Calculated properties

| compound | symmetry | functional | remark | ΔE$_{mix}$ vs. Immm RuCo$_{2}$ and Immm RuIr$_{2}$ [meV atom⁻¹] |
|---|---|---|---|---|
| Ru4CoIr7 | C2 | TM | doubtful: it includes the strain energy of another functional's geometry | 3.528 |